First-principles data

Formula; Space group; System; Theory; Remark; Result
a stack of MoSe2, MoSe2 and WSe2 (bottom to top) in AbA BaB AbA stacking; -; sites lettered from the bottom, anions in capitals, strained to a common lattice; HSE06-D3(BJ) on r2SCAN+rVV10 geometries; not checked against measurements; "potential step (top vacuum minus bottom vacuum) 28.0 mV; 2D polarization Pz (+z upward, normal to the layers) 0.248 pC/m"
gas-phase CO elimination from Mo(CO)2⁻ yielding Mo(CO)⁻; -; -; ωB97M-V//ωB97X-D3(BJ); "not checked against measurements; unsure, as CCSD(T) disagrees; a ground state's spin is unsure; spin-contaminated"; dissociation energy (T = 0 K) 1.81 eV
CO* → C* + O* on CO-precovered Ru(0001) (5.9 CO/nm²); -; simulation cell of 1.02 nm² in the surface plane; rev-vdW-DF2; "this method missed its lab check on clean surfaces' barriers; any barrier to entering the layer is left out"; transition-state energy relative to the gas-phase reactant 0.12 eV
monoclinic HfO2; #14; complex formed by the N interstitial and a F substitutional on O, charge +1, spin 1/2, on the O site with 3 Hf at a mean 2.08 Å, about C1 symmetry, nucleus: Hf with 7 O at 2.07 to 2.29 Å and 1 N at 2.27 Å, 2.27 Å from the atom with the most spin; r2SCAN on HSE06 geometries; this charge is never the stable one; N↑ − N↓ in the atom's Voronoi cell -0.008 electrons
gaseous SiCl2(NMe3); -; name: dichloro(trimethylamine)silicon; ωB97M-V//ωB97X-D3(BJ); -; "Si 3p character of the added electron's orbital in the dissociated anion 88 %; Cl 3p character of the added electron's orbital in the dissociated anion 8 %; ⟨r²⟩^(1/2) of the extra electron's orbital in the dissociated anion 1.9 Å"
the reaction CH3OH* → CH3O* + H* on Rh(111) precovered with 6.0 CO per nm²; -; 1.01 nm² cell; harmonic transition-state theory on rev-vdW-DF2; "this method missed its lab check on clean surfaces' barriers; any barrier to entering the layer is left out"; common logarithm of the reaction probability per surface collision from the gas phase at 300 °C, layer blocking not included -3.1
amorphous InGaZnO4; -; O atom (neighbours Ga at 1.84 Å (which has 4 O), Ga at 1.85 Å (4 O), In at 2.21 Å (6 O)), defect-free, quenched sample 8; r²SCAN; "not checked against measurements; a learned potential made the glass"; initial-state O 1s core-level binding energy shift relative to the O average in the defect-free film 0.30 eV
Co–ligand bond scission in Co(CH3N(CH2)CH2CH2N(CH3)CH3)Cl2* giving CoCl2* + CH3N(CH2)CH2CH2N(CH3)CH3* over Si-terminated CoSi2(111); -; -; RPBE//rev-vdW-DF2; "the saddle has no imaginary mode on a rigid slab; the saddle is mainly another motion than the bond's breaking"; Ea from the adsorbed reactant 0.09 eV